Calculated properties

- A-lanthanum oxide, substitutional Hf on the La site paired with H in an interstitial position, charge -1, spin 1/2, about Cs symmetry, nucleus: La with 7 O at 2.36 to 2.84 Å, 3.86 Å from the atom with the most spin: PBEsol on HSE06 geometries (remark: hardly checked against measurements for such a metal; a lower, rearranged state exists; the cell is far too small for this state; the orbital term is left out, and may be large; the isotropic part lacks core polarization) isotropic part of the ¹³⁹La hyperfine tensor -1.82 MHz, anisotropic ¹³⁹La hyperfine coupling constant b (A∥ = a + 2b) 5.07 MHz